At the r²SCAN level, CdAlBiTe (R3m) (remark: without LO-TO splitting) shows a highest phonon wavenumber at q = 0 (without LO–TO splitting) of 298 1/cm.
According to PBEsol, Cu2AlBS4 (I-4) has an enthalpy of formation of -0.63 eV/atom.
At the r2SCAN+D3(BJ) level, NaCl-type ZnSe shows a density of states within about 0.2 eV of the Fermi energy of 0.271 states/eV per atom and a ⟨v_F⟩ of 4.234 10⁵ m/s.
At the r²SCAN level, C2GeSi9 (P3m1) shows a density of states within about 0.4 eV of the Fermi energy of 0.091 states/eV per atom.
According to PBEsol, MgHfIrZn (F-43m) has a room-temperature resistivity of 28.5 uOhm cm.
At the PBEsol level, V2Cr2Mo (Amm2) shows a density of states within about 0.4 eV of the Fermi energy of 0.727 states/eV per atom, a G_Hill of 91.37 GPa, an isotropic Young's modulus in the Voigt–Reuss–Hill (VRH) scheme of 243.9 GPa, a maximum phonon frequency at Γ (simulation cell) of 318.6 1/cm, a V2Cr3–V2Mo3 mixing energy (I4/mmm endmembers as reference) of 33.49 meV per atom and a Poisson's ratio (Voigt–Reuss–Hill average) of 0.335.
According to EAM (force field), MgPd5 (Cmmm) has a K_0 of 148 GPa.
At the LDA level, HfPtAgCu (I-4m2) (remark: doubtful: it includes the strain energy of another functional's geometry) shows an enthalpy of formation of -0.43 eV/atom.
At the HSE06 level, anti-CdCl2-type Y2C ((0001) biaxial strain, ε = +0.8%) shows a lowest zone-center optical phonon frequency (negative if imaginary) of 125.9 1/cm.
At the PBEsol level, In5P2AsSb2 (R3m) shows a lowest zone-center optical phonon frequency (negative if imaginary) of 25.71 1/cm.
According to HSE06, NbMoW (Imma) has an enthalpy of formation of 0.11 eV/atom.
According to r²SCAN, Sc5InN6 (P2/m) has a reciprocal of the direction-averaged inverse hole effective mass of 0.478 m_e.
According to r²SCAN, NaAuI2 (P63/mmc) has an enthalpy of formation of -0.83 eV/atom.
According to PBEsol, AgAlGeSeS3 (P1) has a static dielectric constant κ of 9.7.
At the HSE06 level, NbIrCo2 (P4/mmm) ((110) biaxial strain, ε = +1.6%) shows a lowest zone-center optical phonon frequency (negative if imaginary) of 146.3 1/cm.
According to PBEsol, MnNiGa (I4mm) has an enthalpy of formation of -0.16 eV/atom.